First-principles data

Within PBEsol, orthorhombic Ca₅Y₄Ge₁₀ (Cmmm) is found to have a G of 43 GPa and a Young's modulus of elasticity of 106 GPa.